DFT results

Ba5InGa5 (P-6m2) by r2SCAN meta-GGA -> electrons per atom (filled shells, Ga 4s) 1.2, band centre from the Fermi level (filled shells, Ga 4s) -6.16 eV, electrons per atom (filled shells, Ga 4p) 2.5, band centre from the Fermi level (filled shells, Ga 4p) -2.64 eV
CeUZn2Sb2O2 (P4mm) by r2SCAN meta-GGA -> electrons per atom (filled shells, Sb 5p) 4.3, band centre from the Fermi level (filled shells, Sb 5p) -3.41 eV, electrons per atom (filled shells, O 2p) 4.7, band centre from the Fermi level (filled shells, O 2p) -5.52 eV
La5Ag2Bi (I4/mcm) by r2SCAN meta-GGA -> electrons per atom (filled shells, Bi 6s) 1.6, band centre from the Fermi level (filled shells, Bi 6s) -10.97 eV, electrons per atom (filled shells, Bi 6p) 3.6, band centre from the Fermi level (filled shells, Bi 6p) -2.60 eV
V5WCr4 (P4/mmm) by r2SCAN meta-GGA -> electrons per atom (filled shells, V 3d) 3.9, band centre from the Fermi level (filled shells, V 3d) -1.56 eV, electrons per atom (filled shells, W 5d) 5.1, band centre from the Fermi level (filled shells, W 5d) -2.30 eV, electrons per atom (filled shells, Cr 3d) 5.2, band centre from the Fermi level (filled shells, Cr 3d) -1.59 eV
ordered SrIn0.5Al3.5 (P-4m2) by r2SCAN meta-GGA -> electrons per atom (filled shells, In 5s) 1.0, band centre from the Fermi level (filled shells, In 5s) -6.30 eV, electrons per atom (filled shells, In 5p) 2.3, band centre from the Fermi level (filled shells, In 5p) -3.54 eV, electrons per atom (filled shells, Al 3p) 2.4, band centre from the Fermi level (filled shells, Al 3p) -3.13 eV
CoPt9Sn2 (P4/mmm) by r2SCAN meta-GGA -> electrons per atom (filled shells, Co 3d) 7.5, band centre from the Fermi level (filled shells, Co 3d) -3.10 eV, electrons per atom (filled shells, Pt 5d) 9.0, band centre from the Fermi level (filled shells, Pt 5d) -3.44 eV, electrons per atom (filled shells, Sn 5s) 1.4, band centre from the Fermi level (filled shells, Sn 5s) -8.14 eV
BiPtTeO6 (P-31c) by r2SCAN meta-GGA -> electrons per atom (filled shells, Bi 6s) 1.8, band centre from the Fermi level (filled shells, Bi 6s) -10.62 eV, electrons per atom (filled shells, Bi 6p) 1.3, band centre from the Fermi level (filled shells, Bi 6p) -5.84 eV, electrons per atom (filled shells, Pt 5d) 7.7, band centre from the Fermi level (filled shells, Pt 5d) -5.18 eV
C14H24Cl2N4O10 (P-1) by r2SCAN+rVV10 -> electrons per atom (filled shells, C 2p) 2.8, band centre from the valence band top (filled shells, C 2p) -4.33 eV, electrons per atom (filled shells, H 1s) 0.6, band centre from the valence band top (filled shells, H 1s) -5.36 eV, electrons per atom (filled shells, O 2p) 4.8, band centre from the valence band top (filled shells, O 2p) -2.81 eV
Hf4NiCuSb2 (Pm) by r2SCAN meta-GGA -> electrons per atom (filled shells, Hf 5d) 3.2, band centre from the Fermi level (filled shells, Hf 5d) -2.19 eV, electrons per atom (filled shells, Ni 3d) 8.8, band centre from the Fermi level (filled shells, Ni 3d) -2.40 eV, electrons per atom (filled shells, Cu 3d) 9.6, band centre from the Fermi level (filled shells, Cu 3d) -3.77 eV
Sn2SiS4 (Cm) by r2SCAN+rVV10 -> electrons per atom (filled shells, Sn 5s) 1.9, band centre from the valence band top (filled shells, Sn 5s) -5.67 eV, electrons per atom (filled shells, Sn 5p) 1.6, electrons per atom (filled shells, Si 3p) 2.2, electrons per atom (filled shells, S 3p) 4.6, band centre from the valence band top (filled shells, S 3p) -3.12 eV
CaFeP2O7 (P21/c) by r2SCAN+U -> electrons per atom (filled shells, Fe 3d) 6.2, band centre from the valence band top (filled shells, Fe 3d) -3.22 eV, electrons per atom (filled shells, P 3p) 1.1, band centre from the valence band top (filled shells, P 3p) -6.94 eV, electrons per atom (filled shells, O 2p) 5.1, band centre from the valence band top (filled shells, O 2p) -4.56 eV
Mg4Rh7P6 (Im-3m) by r2SCAN meta-GGA -> electrons per atom (filled shells, Rh 4d) 8.4, band centre from the Fermi level (filled shells, Rh 4d) -3.38 eV, electrons per atom (filled shells, P 3p) 3.8, band centre from the Fermi level (filled shells, P 3p) -4.88 eV
SrPtBi2 (Cmmm) by r2SCAN+rVV10 -> electrons per atom (filled shells, Pt 5d) 9.2, band centre from the Fermi level (filled shells, Pt 5d) -3.54 eV, electrons per atom (filled shells, Bi 6s) 1.8, band centre from the Fermi level (filled shells, Bi 6s) -11.44 eV, electrons per atom (filled shells, Bi 6p) 3.6, band centre from the Fermi level (filled shells, Bi 6p) -3.18 eV
NaGaOSe (Pmc21) by r2SCAN meta-GGA -> electrons per atom (filled shells, Se 4p) 4.7, band centre from the valence band top (filled shells, Se 4p) -1.28 eV
Mg2MoRu (P4mm) by r2SCAN meta-GGA -> electrons per atom (filled shells, Mo 4d) 5.5, band centre from the Fermi level (filled shells, Mo 4d) -2.44 eV, electrons per atom (filled shells, Ru 4d) 7.5, band centre from the Fermi level (filled shells, Ru 4d) -2.88 eV
La2Y3Se4 (Immm) by r2SCAN+rVV10 -> electrons per atom (filled shells, La 5d) 2.2, band centre from the Fermi level (filled shells, La 5d) -2.23 eV, electrons per atom (filled shells, La 4f) 0.2, band centre from the Fermi level (filled shells, La 4f) -2.03 eV, electrons per atom (filled shells, Y 4d) 2.1, electrons per atom (filled shells, Se 4p) 4.5
CaPa(PO4)2 (P-1) by r2SCAN meta-GGA -> electrons per atom (filled shells, O 2p) 5.0, band centre from the valence band top (filled shells, O 2p) -5.67 eV
cubic lutetium pyrogermanate by r2SCAN meta-GGA -> electrons per atom (filled shells, Ge 4p) 1.0, band centre from the valence band top (filled shells, Ge 4p) -4.50 eV, electrons per atom (filled shells, O 2p) 5.0, band centre from the valence band top (filled shells, O 2p) -2.57 eV
Mo4Rh3Ir2 (C2/m) by r2SCAN meta-GGA -> electrons per atom (filled shells, Mo 4d) 5.1, band centre from the Fermi level (filled shells, Mo 4d) -2.97 eV, electrons per atom (filled shells, Rh 4d) 8.2, band centre from the Fermi level (filled shells, Rh 4d) -3.21 eV, electrons per atom (filled shells, Ir 5d) 7.8, band centre from the Fermi level (filled shells, Ir 5d) -3.61 eV
Ba2Rh3InSn4 (P-4m2) by r2SCAN meta-GGA -> electrons per atom (filled shells, Ba 5p) 6.0, band centre from the Fermi level (filled shells, Ba 5p) -13.34 eV, electrons per atom (filled shells, Rh 4d) 8.6, band centre from the Fermi level (filled shells, Rh 4d) -1.92 eV, electrons per atom (filled shells, In 5s) 1.1, band centre from the Fermi level (filled shells, In 5s) -6.20 eV
TiFeRhSn (F-43m) by r2SCAN meta-GGA -> electrons per atom (filled shells, Sn 5s) 1.3, band centre from the Fermi level (filled shells, Sn 5s) -8.85 eV, electrons per atom (filled shells, Sn 5p) 3.1, band centre from the Fermi level (filled shells, Sn 5p) -3.98 eV
AgSbTe2 (R-3m) by r2SCAN+rVV10 -> electrons per atom (filled shells, Ag 4d) 9.9, band centre from the Fermi level (filled shells, Ag 4d) -4.47 eV, electrons per atom (filled shells, Sb 5s) 1.9, band centre from the Fermi level (filled shells, Sb 5s) -9.10 eV, electrons per atom (filled shells, Sb 5p) 2.7, electrons per atom (filled shells, Te 5s) 1.9
Rb2ReOCl5 (I4mm) by r2SCAN+rVV10 -> electrons per atom (filled shells, Cl 3p) 5.5, band centre from the valence band top (filled shells, Cl 3p) -3.40 eV
C6H7ClN2O2 (P-1) by r2SCAN+rVV10 -> electrons per atom (filled shells, C 2p) 2.8, band centre from the valence band top (filled shells, C 2p) -4.32 eV, electrons per atom (filled shells, H 1s) 0.6, band centre from the valence band top (filled shells, H 1s) -5.88 eV, electrons per atom (filled shells, O 2p) 4.4, band centre from the valence band top (filled shells, O 2p) -2.99 eV
AgRhF6 (P21/c) by r2SCAN meta-GGA -> electrons per atom (filled shells, Ag 4d) 9.4, band centre from the valence band top (filled shells, Ag 4d) -2.36 eV, electrons per atom (filled shells, Rh 4d) 6.6, band centre from the valence band top (filled shells, Rh 4d) -3.81 eV, electrons per atom (filled shells, F 2p) 5.5, band centre from the valence band top (filled shells, F 2p) -4.03 eV
Ag3IBr2 (Imm2) by r2SCAN+rVV10 -> electrons per atom (filled shells, Ag 4d) 9.9, band centre from the valence band top (filled shells, Ag 4d) -2.69 eV, electrons per atom (filled shells, I 5p) 5.4, band centre from the valence band top (filled shells, I 5p) -2.53 eV, electrons per atom (filled shells, Br 4p) 5.6, band centre from the valence band top (filled shells, Br 4p) -3.09 eV
CaYPd4Ga2 (P-6m2) by r2SCAN meta-GGA -> electrons per atom (filled shells, Ga 4p) 2.3, band centre from the Fermi level (filled shells, Ga 4p) -2.99 eV
MoBe22 (Fd-3m) by r2SCAN meta-GGA -> electrons per atom (filled shells, Mo 4d) 5.4, band centre from the Fermi level (filled shells, Mo 4d) -2.49 eV
MgNb2O6 (magnesium niobate) (C2/m) by r2SCAN meta-GGA -> electrons per atom (filled shells, Nb 4d) 2.5, band centre from the valence band top (filled shells, Nb 4d) -3.16 eV, electrons per atom (filled shells, O 2p) 4.9, band centre from the valence band top (filled shells, O 2p) -1.85 eV
CsPuVI6 (P312) by r2SCAN+U -> electrons per atom (filled shells, Cs 5p) 6.0, band centre from the valence band top (filled shells, Cs 5p) -8.15 eV, electrons per atom (filled shells, Pu 6d) 2.0, electrons per atom (filled shells, Pu 5f) 5.3, band centre from the valence band top (filled shells, Pu 5f) -1.12 eV, electrons per atom (filled shells, V 3d) 3.7
C6H15BrN2O4 (P21) by r2SCAN+rVV10 -> electrons per atom (filled shells, C 2p) 2.6, band centre from the valence band top (filled shells, C 2p) -4.64 eV, electrons per atom (filled shells, H 1s) 0.6, band centre from the valence band top (filled shells, H 1s) -5.56 eV, electrons per atom (filled shells, O 2p) 4.7, band centre from the valence band top (filled shells, O 2p) -2.85 eV
MgFeGa4O8 (Cm) by r2SCAN+U -> electrons per atom (filled shells, O 2p) 5.1, band centre from the valence band top (filled shells, O 2p) -4.72 eV